DFT results

| Formula | Symmetry | Case | Method | Electronic DOS in a window of about ±0.2 eV centered on the Fermi energy [states/eV per atom] |
|---|---|---|---|---|
| BaSrRhGe | R3m | (11-20) surface, 8.6 Å film | DFT-HSE06 | 0.502 |